Simulation summary

alpha-cristobalite SiO2 (101) surface carrying 4.9 × 10¹⁴ single silanols/cm², band of the O-H stretch of hydrogen-bonded OH bonded to Si (the lower in wavenumber of 2 such; one mode per cell) at the reacting site after the step Hf-O-H* + AlMe3 → Hf-O-AlMe2* + CH4 (earlier: HfCl4 binds at O-H and loses Cl as HCl, then H2O replaces the grafted group's Cl with OH, releasing HCl (three times)), computational cell 1.6 nm² in area / r2SCAN+rVV10 (remark: such values missed their lab check in r2SCAN+rVV10; the product may have lower forms) / band position (harmonic approximation): 3105 cm^-1 / ν̃_harm with H replaced by ²H: 2274 cm^-1
bare Ru(0001), band of the C-H stretch of CH3 bonded to N (the 4th highest in wavenumber of 4 such; one mode per cell) at the reacting site after the step Ti(NMe2)4 → Ti(NMe2)3* + NMe2*, 1.0 nm² cell / r2SCAN+rVV10 (remark: such values missed their lab check in r2SCAN+rVV10; the product may have lower forms) / band position (harmonic approximation): 2782 cm^-1 / fundamental frequency in the Morse oscillator model: 2646 cm^-1 / ν̃_harm with H replaced by ²H: 2022 cm^-1
β-Si3N4(0001) with 6.0 NH2 and 6.0 NH per nm², band of the symmetric N-H stretch of weakly hydrogen-bonded NH2 bonded to Hf and Si (one mode per cell) at the reacting site before the step N-H* + N-HfCl3* → (N)2HfCl2* + HCl (earlier: HfCl4 binds at N-H and loses Cl as HCl), 1.5 nm² cell / rev-vdW-DF2 (remark: such values missed their lab check in r2SCAN+rVV10) / band position (harmonic approximation): 3349 cm^-1